{"compound": "m-HfO2", "system": "Tc on Hf's site, net spin 1 μB at charge -2 and 0 μB at charge -3", "method": "HSE", "remark": "one charge is never the lowest (negative U); a lower electronic state was found; the carrier changes its orbital on the way; one vibration describes it poorly; such barriers missed their lab check, and real ones can be far lower", "classical electron capture barrier at charge -2 from the configuration coordinate diagram [eV]": 0.31, "electron capture barrier from Marcus theory (initial charge state -2) [eV]": 0.18}